First-principles data

Crystal & Symmetry & System & Method & Result \\
\hline
TiSnSSe$_3$ & No. 8 & -1% biaxial strain in the (100) plane & r²SCAN+D3(BJ) & density of states within about 0.2 eV of the Fermi level 0.214 states/eV per atom; energy relative to the unstrained cell 1.741 meV/atom; mean in-plane stress, positive in tension -1.239 GPa \\
Sn2Hg2SeTe3 & R-3m & - & PET-MAD-S 1.6 (machine-learned potential) & shear modulus (Hill average) 6.37 GPa; Young's modulus (Hill average) 18.25 GPa; elastic constant C11 61.26 GPa; elastic constant C12 39.48 GPa; elastic constant C13 34.18 GPa; elastic constant C33 66.23 GPa \\
MoCuAl$_2$ & No. 123 & -2.4% biaxial strain in the (100) plane & DFT (LDA) & volume 13 Å³/atom \\
Ba$_3$GeAlSn$_2$ & No. 44 & -3% uniaxial strain along [100] & r²SCAN+D3(BJ) & volume 34 Å³/atom \\